{"formula": "amorphous InGaZnO4", "case": "O atom (bonded to 1 In and 3 Zn; 3.30 Å from the defect) at an O vacancy holding one H (charge +1; as H on metal; the missing O was bonded to 1 In and 3 Zn; nearest metals Zn at 1.9 Å, Zn at 2.0 Å, In at 2.0 Å, Zn at 2.8 Å and Zn at 3.3 Å)", "xc": "r2SCAN", "remark": "such values missed their lab check; a learned potential made the glass; includes a lasting rearrangement of the glass; the sign means little, as η is near 1", "C_Q(¹⁷O) [MHz]": 2.41, "electric field gradient asymmetry parameter": 0.98}
{"formula": "amorphous In-Zn oxide (In:Zn = 1:1)", "case": "O atom (bonded to 1 In and 3 Zn at 1.93 to 2.18 Å) (the higher in coupling of 2 such), defect-free, quenched sample 2", "xc": "r2SCAN with semicore states", "remark": "such values missed their lab check; a learned potential made the glass; the sign means little, as η is near 1", "C_Q(¹⁷O) [MHz]": -1.96}
{"formula": "amorphous oxide with a metal composition of In:Ga:Zn = 5:1:6", "case": "O atom (bonded to 1 Ga and 3 Zn; 3.49 Å from the defect) at interstitial H (charge +1; as a hydroxyl; nearest metals Zn at 2.5 Å, In at 2.6 Å, In at 2.7 Å, In at 3.1 Å and Ga at 3.2 Å)", "xc": "LAK on r2SCAN geometries", "remark": "such values missed their lab check; a learned potential made the glass", "C_Q(¹⁷O) [MHz]": -2.17}
{"formula": "amorphous In-Ga mixed oxide with a molar In-to-Ga ratio of 3:1", "case": "O atom (bonded to 3 In and 1 Ga; 2.37 Å from the defect) at an O vacancy holding one H (charge +1; as H on metal; the missing O was bonded to 3 In and 1 Ga; nearest metals In at 2.0 Å, In at 2.2 Å, In at 2.3 Å, Ga at 2.9 Å and In at 3.7 Å)", "xc": "HSE06 on r2SCAN geometries", "remark": "such values missed their lab check; a learned potential made the glass", "C_Q(¹⁷O) [MHz]": -2.34}
{"formula": "amorphous oxide with a metal composition of In:Ga:Zn = 5:1:3", "case": "O atom (bonded to 4 In; 3.65 Å from the defect) at an O vacancy (charge +2; the missing O was bonded to 2 In and 2 Zn; nearest metals Zn at 2.3 Å, In at 2.6 Å, Zn at 2.8 Å, In at 2.8 Å and Ga at 3.1 Å)", "xc": "r2SCAN", "remark": "such values missed their lab check; a learned potential made the glass; includes a lasting rearrangement of the glass", "C_Q(¹⁷O) [MHz]": -1.18, "electric field gradient asymmetry parameter": 0.67}
{"formula": "amorphous oxide with a metal composition of In:Ga:Zn = 3:1:2", "case": "O atom (bonded to 3 In and 1 Zn; 2.59 Å from the defect) at an O vacancy holding one H (charge +1; as H on metal; the missing O was bonded to 3 In; nearest metals In at 2.0 Å, In at 2.3 Å, In at 2.5 Å, Zn at 3.6 Å and In at 3.7 Å)", "xc": "LAK on r2SCAN geometries", "remark": "such values missed their lab check; a learned potential made the glass", "C_Q(¹⁷O) [MHz]": -2.26}
{"formula": "amorphous In-Ga-Zn oxide (In:Ga:Zn = 4:2:3)", "case": "O atom (bonded to 2 In and 2 Zn; 3.24 Å from the defect) at an O vacancy holding one H (charge +1; as H on metal; the missing O was bonded to 3 In and 1 Zn; nearest metals In at 2.1 Å, In at 2.3 Å, Zn at 2.4 Å, In at 2.7 Å and Zn at 3.1 Å)", "xc": "r2SCAN", "remark": "such values missed their lab check; a learned potential made the glass", "C_Q(¹⁷O) [MHz]": 2.38, "electric field gradient asymmetry parameter": 0.54}
{"formula": "amorphous In2O3", "case": "O atom (bonded to 5 In at 2.25 to 2.44 Å), defect-free, quenched sample 3", "xc": "HSE06 on r2SCAN geometries", "remark": "such values missed their lab check; a learned potential made the glass", "C_Q(¹⁷O) [MHz]": 2.83}
{"formula": "amorphous In-Zn mixed oxide with a molar In-to-Zn ratio of 1:5", "case": "O atom (bonded to 4 Zn; 3.90 Å from the defect) at an O vacancy holding two H (charge +2; as one H on metal and a hydroxyl; the missing O was bonded to 3 In; nearest metals In at 2.1 Å, In at 2.2 Å, In at 2.9 Å, Zn at 3.5 Å and In at 3.6 Å)", "xc": "HSE06 on r2SCAN geometries", "remark": "such values missed their lab check; a learned potential made the glass", "C_Q(¹⁷O) [MHz]": 2.06}
{"formula": "amorphous Ga-Zn mixed oxide with a molar Ga-to-Zn ratio of 1:2", "case": "O atom (bonded to 3 Zn at 1.81 to 1.89 Å), non-defective cell, melt-quench realization 1", "xc": "r2SCAN with semicore states", "remark": "such values missed their lab check; a learned potential made the glass", "C_Q(¹⁷O) [MHz]": 2.87}
{"formula": "amorphous oxide with a metal composition of In:Ga:Zn = 1:2:1", "case": "O atom (bonded to 1 In and 2 Ga; 3.49 Å from the defect) at interstitial H (charge +1; as a hydroxyl; nearest metals Zn at 2.4 Å, Zn at 2.5 Å, Zn at 2.7 Å, Ga at 3.1 Å and Ga at 3.1 Å)", "xc": "r2SCAN", "remark": "such values missed their lab check; a learned potential made the glass; the sign means little, as η is near 1", "C_Q(¹⁷O) [MHz]": 3.12, "electric field gradient asymmetry parameter": 0.98}
{"formula": "amorphous oxide with a metal composition of In:Ga:Zn = 1:1:4", "case": "O atom (bonded to 4 Zn; 3.12 Å from the defect) at interstitial H (charge -1; as H on metal; nearest metals Zn at 1.7 Å, Zn at 1.8 Å, Zn at 2.4 Å, Zn at 2.6 Å and Zn at 2.6 Å)", "xc": "LAK on r2SCAN geometries", "remark": "such values missed their lab check; a learned potential made the glass; usually not the lowest form at this charge", "C_Q(¹⁷O) [MHz]": -1.88}
{"formula": "amorphous In-Ga oxide (In:Ga = 2:1)", "case": "O atom (bonded to 3 In; 2.67 Å from the defect) at an O vacancy holding two H (charge +2; as one H on metal and a hydroxyl; the missing O was bonded to 3 In and 1 Ga; nearest metals In at 2.1 Å, Ga at 2.1 Å, In at 2.4 Å, In at 2.6 Å and In at 3.3 Å)", "xc": "LAK on r2SCAN geometries", "remark": "such values missed their lab check; a learned potential made the glass", "C_Q(¹⁷O) [MHz]": 4.36}
{"formula": "amorphous oxide with a metal composition of In:Ga:Zn = 1:3:2", "case": "O atom (bonded to 2 Ga and 1 Zn; 2.83 Å from the defect) at interstitial H (charge -1; as a hydroxyl; nearest metals Ga at 2.4 Å, Zn at 2.5 Å, In at 3.1 Å, Ga at 3.4 Å and Zn at 3.7 Å)", "xc": "LAK on r2SCAN geometries", "remark": "such values missed their lab check; a learned potential made the glass; it may ionize in a larger cell; metals trap two of the electrons, and in HSE06 such forms are almost never as stable as charge +1", "C_Q(¹⁷O) [MHz]": 4.61}
{"formula": "amorphous Ga-Zn mixed oxide with a molar Ga-to-Zn ratio of 1:1", "case": "O atom (bonded to 2 Ga and 1 Zn; 2.95 Å from the defect) at an O vacancy holding one H (charge +1; as H on metal; the missing O was bonded to 2 Ga and 2 Zn; nearest metals Zn at 1.6 Å, Zn at 1.9 Å, Ga at 3.1 Å, Zn at 3.1 Å and Ga at 3.2 Å)", "xc": "LAK on r2SCAN geometries", "remark": "such values missed their lab check; a learned potential made the glass; includes a lasting rearrangement of the glass", "C_Q(¹⁷O) [MHz]": 5.62}
{"formula": "amorphous oxide with a metal composition of In:Ga:Zn = 3:1:1", "case": "O atom (bonded to 1 In, 1 Ga and 1 Zn at 1.79 to 2.11 Å), non-defective cell, melt-quench realization 4", "xc": "r2SCAN with semicore states", "remark": "such values missed their lab check; a learned potential made the glass", "C_Q(¹⁷O) [MHz]": 5.61}